monoclinic hafnium dioxide (P2$_{1}$/c, monoclinic), Cu interstitial (Cu$_{\mathrm{i}}$), charge 0, spin 1/2, about C1 symmetry, nucleus: O with 1 Cu at 1.96 Å and 3 Hf at 2.11 to 2.16 Å, 1.96 Å from the atom with the most spin
functional: r2SCAN on HSE06 geometries
remark: this charge is never the stable one
C$_{Q}$(¹⁷O): -2.04 MHz
spin density integrated over the atom's Voronoi cell: 0.070 electrons

alpha-quartz silicon dioxide (P3$_{2}$21, trigonal), Se-for-O substitution (Se$_{\mathrm{O}}$), charge -1, spin 1/2, about C1 symmetry, nucleus: O with 2 Si at 1.60 to 1.61 Å, 3.47 Å from the atom with the most spin
functional: r2SCAN on HSE06 geometries
remark: this charge is never the stable one
C$_{Q}$(¹⁷O): -5.14 MHz
spin density integrated over the atom's Voronoi cell: 0.022 electrons